With DFT-r2SCAN, we obtain for Y2Ni3IrAs4 (No. 115) (remark: metallic, and in good metals electrons carry most of the heat) a K/G of 3.78, a longitudinal sound velocity v_L of 4.73 km/s, a shear sound velocity of 2.09 km/s, a Debye-averaged speed of sound of 2.36 km/s, a T_D of 276 K and a κ_L,min of 0.77 W/m·K. Calculations on Fe4CoB2P (No. 140) with DFT-r2SCAN (remark: metallic, and in good metals electrons carry most of the heat) yield a K/G of 1.95, a longitudinal sound velocity v_L of 6.65 km/s, a shear sound velocity of 3.67 km/s, a Debye-averaged speed of sound of 4.09 km/s, a T_D of 576 K and a κ_L,min of 1.7 W/m·K. Calculations on Ba3Ga2Se6 (No. 15) with r2SCAN+rVV10 yield a K/G of 1.94, a longitudinal sound velocity v_L of 3.30 km/s, a shear sound velocity of 1.82 km/s, a Debye-averaged speed of sound of 2.03 km/s, a T_D of 195 K and a κ_L,min of 0.40 W/m·K. Calculations on MgGaAlO4 (No. 91) with DFT-r2SCAN yield a K/G of 1.78, a longitudinal sound velocity v_L of 8.90 km/s, a shear sound velocity of 5.05 km/s, a Debye-averaged speed of sound of 5.61 km/s, a T_D of 783 K and a κ_L,min of 2.3 W/m·K. With r2SCAN+rVV10, we obtain for C20H14F4I2N4O2 (No. 2) a K/G of 2.44, a longitudinal sound velocity v_L of 3.15 km/s, a shear sound velocity of 1.62 km/s, a Debye-averaged speed of sound of 1.82 km/s, a T_D of 241 K and a κ_L,min of 0.70 W/m·K. With r2SCAN+rVV10, we obtain for Hg2Br3F (No. 12) a K/G of 2.06, a longitudinal sound velocity v_L of 1.67 km/s, a shear sound velocity of 0.91 km/s, a Debye-averaged speed of sound of 1.01 km/s, a T_D of 97 K and a κ_L,min of 0.20 W/m·K. With DFT-r2SCAN, we obtain for MnRhPt6 (No. 123) (remark: metallic, and in good metals electrons carry most of the heat) a K/G of 2.91, a longitudinal sound velocity v_L of 4.40 km/s, a shear sound velocity of 2.14 km/s, a Debye-averaged speed of sound of 2.40 km/s, a T_D of 290 K and a κ_L,min of 0.79 W/m·K. Calculations on Na2Fe3Cl8 (No. 148) with r2SCAN+U yield a K/G of 2.44, a longitudinal sound velocity v_L of 3.99 km/s, a shear sound velocity of 2.05 km/s, a Debye-averaged speed of sound of 2.30 km/s, a T_D of 240 K and a κ_L,min of 0.55 W/m·K. Calculations on MgPt5Sb (No. 123) with DFT-r2SCAN (remark: metallic, and in good metals electrons carry most of the heat) yield a K/G of 2.56, a longitudinal sound velocity v_L of 4.28 km/s, a shear sound velocity of 2.17 km/s, a Debye-averaged speed of sound of 2.43 km/s, a T_D of 282 K and a κ_L,min of 0.73 W/m·K. With r2SCAN+rVV10, we obtain for C9H12N2O3 (No. 2) a K/G of 2.32, a longitudinal sound velocity v_L of 3.98 km/s, a shear sound velocity of 2.08 km/s, a Debye-averaged speed of sound of 2.33 km/s, a T_D of 341 K and a κ_L,min of 1.1 W/m·K. Calculations on LuPdGe (No. 44) with DFT-r2SCAN (remark: metallic, and in good metals electrons carry most of the heat) yield a K/G of 2.39, a longitudinal sound velocity v_L of 4.20 km/s, a shear sound velocity of 2.18 km/s, a Debye-averaged speed of sound of 2.43 km/s, a T_D of 274 K and a κ_L,min of 0.68 W/m·K. Calculations on TiNb14V (No. 123) with DFT-r2SCAN (remark: metallic, and in good metals electrons carry most of the heat) yield a K/G of 4.84, a longitudinal sound velocity v_L of 5.08 km/s, a shear sound velocity of 2.05 km/s, a Debye-averaged speed of sound of 2.32 km/s, a T_D of 264 K and a κ_L,min of 0.75 W/m·K. With DFT-r2SCAN, we obtain for RuAuZn (No. 129) (remark: metallic, and in good metals electrons carry most of the heat) a K/G of 3.30, a longitudinal sound velocity v_L of 4.22 km/s, a shear sound velocity of 1.96 km/s, a Debye-averaged speed of sound of 2.21 km/s, a T_D of 267 K and a κ_L,min of 0.75 W/m·K. Calculations on Ti5NbNi4 (No. 123) with DFT-r2SCAN (remark: metallic, and in good metals electrons carry most of the heat) yield a K/G of 3.36, a longitudinal sound velocity v_L of 5.80 km/s, a shear sound velocity of 2.68 km/s, a Debye-averaged speed of sound of 3.02 km/s, a T_D of 370 K and a κ_L,min of 1.1 W/m·K. Calculations on W2Cr (No. 63) with DFT-r2SCAN (remark: metallic, and in good metals electrons carry most of the heat) yield a K/G of 2.07, a longitudinal sound velocity v_L of 5.56 km/s, a shear sound velocity of 3.02 km/s, a Debye-averaged speed of sound of 3.36 km/s, a T_D of 411 K and a κ_L,min of 1.1 W/m·K. With DFT-r2SCAN, we obtain for Ca2Au2Al6Si3 (No. 107) (remark: metallic, and in good metals electrons carry most of the heat) a K/G of 2.43, a longitudinal sound velocity v_L of 5.26 km/s, a shear sound velocity of 2.71 km/s, a Debye-averaged speed of sound of 3.03 km/s, a T_D of 339 K and a κ_L,min of 0.84 W/m·K. With DFT-r2SCAN, we obtain for Sc2RhAl3 (No. 194) (remark: metallic, and in good metals electrons carry most of the heat) a K/G of 1.38, a longitudinal sound velocity v_L of 7.29 km/s, a shear sound velocity of 4.43 km/s, a Debye-averaged speed of sound of 4.89 km/s, a T_D of 565 K and a κ_L,min of 1.4 W/m·K. Calculations on NdNiIn4 (No. 63) with DFT-r2SCAN (remark: metallic, and in good metals electrons carry most of the heat) yield a K/G of 2.11, a longitudinal sound velocity v_L of 3.86 km/s, a shear sound velocity of 2.08 km/s, a Debye-averaged speed of sound of 2.32 km/s, a T_D of 245 K and a κ_L,min of 0.56 W/m·K. With DFT-r2SCAN, we obtain for Hf3VGa2N2 (No. 156) (remark: metallic, and in good metals electrons carry most of the heat) a K/G of 1.56, a longitudinal sound velocity v_L of 5.33 km/s, a shear sound velocity of 3.13 km/s, a Debye-averaged speed of sound of 3.47 km/s, a T_D of 422 K and a κ_L,min of 1.1 W/m·K. Calculations on AgBiZnF6 (No. 163) with DFT-r2SCAN yield a K/G of 4.19, a longitudinal sound velocity v_L of 3.21 km/s, a shear sound velocity of 1.37 km/s, a Debye-averaged speed of sound of 1.54 km/s, a T_D of 185 K and a κ_L,min of 0.54 W/m·K. Calculations on Sc6GeTe5 (No. 12) with DFT-r2SCAN (remark: metallic, and in good metals electrons carry most of the heat) yield a K/G of 1.72, a longitudinal sound velocity v_L of 4.60 km/s, a shear sound velocity of 2.63 km/s, a Debye-averaged speed of sound of 2.92 km/s, a T_D of 298 K and a κ_L,min of 0.64 W/m·K. With DFT-r2SCAN, we obtain for MgGe2O5 (No. 2) a K/G of 1.72, a longitudinal sound velocity v_L of 7.38 km/s, a shear sound velocity of 4.22 km/s, a Debye-averaged speed of sound of 4.69 km/s, a T_D of 646 K and a κ_L,min of 1.9 W/m·K. Calculations on Hf2V2Rh (No. 139) with DFT-r2SCAN (remark: metallic, and in good metals electrons carry most of the heat) yield a K/G of 2.30, a longitudinal sound velocity v_L of 4.44 km/s, a shear sound velocity of 2.33 km/s, a Debye-averaged speed of sound of 2.61 km/s, a T_D of 303 K and a κ_L,min of 0.77 W/m·K. With DFT-r2SCAN, we obtain for BaAgZn3 (No. 42) (remark: metallic, and in good metals electrons carry most of the heat) a K/G of 4.74, a longitudinal sound velocity v_L of 3.11 km/s, a shear sound velocity of 1.26 km/s, a Debye-averaged speed of sound of 1.43 km/s, a T_D of 151 K and a κ_L,min of 0.39 W/m·K. Calculations on Sr(H2SO4)(HSO4)2 (No. 2) with r2SCAN+rVV10 yield a K/G of 1.47, a longitudinal sound velocity v_L of 4.13 km/s, a shear sound velocity of 2.47 km/s, a Debye-averaged speed of sound of 2.73 km/s, a T_D of 359 K and a κ_L,min of 0.98 W/m·K. With r2SCAN+rVV10, we obtain for La6As2PS3 (No. 12) (remark: metallic, and in good metals electrons carry most of the heat) a K/G of 1.73, a longitudinal sound velocity v_L of 4.98 km/s, a shear sound velocity of 2.84 km/s, a Debye-averaged speed of sound of 3.16 km/s, a T_D of 313 K and a κ_L,min of 0.66 W/m·K. With DFT-r2SCAN, we obtain for NbCoRu2 (No. 38) (remark: metallic, and in good metals electrons carry most of the heat) a K/G of 2.53, a longitudinal sound velocity v_L of 5.90 km/s, a shear sound velocity of 3.00 km/s, a Debye-averaged speed of sound of 3.36 km/s, a T_D of 416 K and a κ_L,min of 1.1 W/m·K. With r2SCAN+rVV10, we obtain for CsSmS2 (No. 166) a K/G of 1.69, a longitudinal sound velocity v_L of 4.12 km/s, a shear sound velocity of 2.37 km/s, a Debye-averaged speed of sound of 2.63 km/s, a T_D of 252 K and a κ_L,min of 0.51 W/m·K. With DFT-r2SCAN, we obtain for Pd3Pt2Zn (No. 65) (remark: metallic, and in good metals electrons carry most of the heat) a K/G of 3.31, a longitudinal sound velocity v_L of 4.43 km/s, a shear sound velocity of 2.06 km/s, a Debye-averaged speed of sound of 2.32 km/s, a T_D of 281 K and a κ_L,min of 0.79 W/m·K. With DFT-r2SCAN, we obtain for Zr2ZnGa2 (No. 43) (remark: metallic, and in good metals electrons carry most of the heat) a K/G of 1.55, a longitudinal sound velocity v_L of 5.59 km/s, a shear sound velocity of 3.29 km/s, a Debye-averaged speed of sound of 3.64 km/s, a T_D of 415 K and a κ_L,min of 0.99 W/m·K. With DFT-r2SCAN, we obtain for Sc6VTe2 (No. 189) (remark: metallic, and in good metals electrons carry most of the heat) a K/G of 1.62, a longitudinal sound velocity v_L of 5.02 km/s, a shear sound velocity of 2.92 km/s, a Debye-averaged speed of sound of 3.24 km/s, a T_D of 340 K and a κ_L,min of 0.75 W/m·K. Calculations on Ta3NbC2As2 (No. 156) with DFT-r2SCAN (remark: metallic, and in good metals electrons carry most of the heat) yield a K/G of 1.67, a longitudinal sound velocity v_L of 5.89 km/s, a shear sound velocity of 3.40 km/s, a Debye-averaged speed of sound of 3.77 km/s, a T_D of 463 K and a κ_L,min of 1.2 W/m·K.